Simulation summary

compound & space group & theory & result \\
\hline
TlFe$_2$S$_3$ & P2$_1$/m & DFT-r2SCAN & mean vibrational wavenumber of the Tl sublattice 30 cm^-1; mean vibrational wavenumber of the Fe sublattice 210 cm^-1; mean vibrational wavenumber of the S sublattice 230 cm^-1 \\
InCl$_2$ & Pnna & r2SCAN+rVV10 & maximum phonon wavenumber 347 cm^-1; highest zone-centre LO frequency 347 cm^-1; mean vibrational frequency 126 cm^-1; Debye characteristic temperature from the first moment of the phonon spectrum 243 K; maximum phonon gap 163 cm^-1; ZPVE 23.5 meV per atom \\